Computed values

scalar-relativistic r2SCAN run on isolated neutral H–Cs atom pair, lowest state found, V(r)/(Z_1Z_2e²/4πε_0r) (remark: not checked against measurements) finished: interatomic screening function at 0.6 Å separation = 0.0692, interatomic screening function at 0.7 Å separation = 0.0515, interatomic screening function at 0.8 Å separation = 0.0382, interatomic screening function at 0.9 Å separation = 0.0283, interatomic screening function at 1 Å separation = 0.0211, interatomic screening function at 1.1 Å separation = 0.0159
PBEsol on r2SCAN geometries run on InP (space group P6_3mc, hexagonal), deformation-type intrinsic stacking fault (I2) on (0001) finished: fault-induced potential step ΔV (electron potential energy), crossing towards the cation face = -0.024 eV
LAK on r2SCAN geometries run on amorphous InGaZnO4, Zn atom (bonded to 5 O; 3.78 Å from the defect) at interstitial H (charge -1; as H on metal; nearest metals In at 1.8 Å, In at 2.0 Å, Ga at 3.0 Å, Ga at 3.0 Å and In at 3.1 Å) (remark: such values missed their lab check; a learned potential made the glass; usually not the lowest form at this charge; includes a lasting rearrangement of the glass) finished: nuclear quadrupole coupling constant C_Q of ⁶⁷Zn = -20.7 MHz
r2SCAN+rVV10 run on Pca2_1 Hf0.5Zr0.5O2 (011) slab in vacuum (6 cation layers), P ∥ c, alternating Hf/Zr planes, unpassivated (remark: not checked against measurements; it may have no barrier to the lower form; only metastable) finished: average net cation charge from Bader analysis in cation layer 1, counted from the face with positive bound charge = 2.60 e, average net cation charge from Bader analysis in cation layer 2, counted from the face with positive bound charge = 2.66 e, average net cation charge from Bader analysis in cation layer 3, counted from the face with positive bound charge = 2.67 e, average net cation charge from Bader analysis in cation layer 4, counted from the face with positive bound charge = 2.66 e, average net cation charge from Bader analysis in cation layer 5, counted from the face with positive bound charge = 2.65 e, average net cation charge from Bader analysis in cation layer 6, counted from the face with positive bound charge = 2.61 e
r2SCAN on HSE06 geometries run on diamond cubic Si, manganese at an interstitial site, charge +2, spin 5/2, about Td symmetry, nucleus: Si with 4 Si at 2.36 to 2.43 Å and 1 Mn at 2.77 Å, 2.77 Å from the atom with the most spin, mean of 6 alike finished: site spin magnetisation (Voronoi-cell integration) = 0.045 electrons
r2SCAN-D4//ωB97X-D3(BJ) run on gas-phase reaction Hf(CH3)2Cp2 + Si(OH)(OSiH3)3 → Hf(CH3)Cp2(OH) + Si(CH3)(OSiH3)3, second reactant: a molecular model of a lone silanol; surface modeled: silica (remark: not checked against measurements) finished: enthalpy of the singlet transition state relative to the separated reactants at 298 K = 54.8 kJ/mol
optB88-vdW//r2SCAN+rVV10 run on β-Si3N4(0001) with 6.0 OH and 6.0 NH per nm², inhibitor layer of butanal (bound by butanal + H* → C4H9O*), 1.50 nm² cell (remark: r2SCAN+rVV10 missed its lab check on layers' densities and losses; the slab has a lower form; this layer may not form) finished: mean reaction energy of the molecules added between 0 and 0.7 per nm² = -0.87 eV, mean reaction energy of the molecules added between 0.7 and 1.3 per nm² = -0.90 eV, mean reaction energy of the molecules added between 1.3 and 2 per nm² = -0.94 eV, mean reaction energy of the molecules added between 2 and 2.7 per nm² = -0.74 eV, mean reaction energy of the molecules added between 2.7 and 3.3 per nm² = -0.62 eV, mean reaction energy of the molecules added between 3.3 and 4 per nm² = -0.52 eV
r2SCAN+rVV10 run on Si5H12 adsorbed on α-cristobalite SiO2(101) with 4.9 single silanols per nm², coverage 0.61 per nm², intact (remark: this method missed its lab check) finished: adsorption energy (negative if bound) = -0.56 eV